At the SevenNet-0 (machine-learned potential) level, tetragonal GeRu2SiY [#107] shows a lowest optical phonon frequency at Γ (imaginary shown as negative) of 86.55 1/cm.